Task: estimate the DFT-HSE06 result for an Y-on-Al substitution adjacent to a C-on-Al substitution (Y_Al–C_Al) in corundum (Al2O3) (ground-state configuration in each charge state) (remark: the supercell may bias an open shell's anisotropy; a charge isn't stable at this strain; not checked against measurements).
Answer: transition level above the valence band top at +2% biaxial strain in the (001) plane (+1/0) 4.702 eV